Task: estimate the r²SCAN and HSE06 result for BaCu(SeO4)2 (space group P-1).
Answer: static dielectric constant ε0 8.6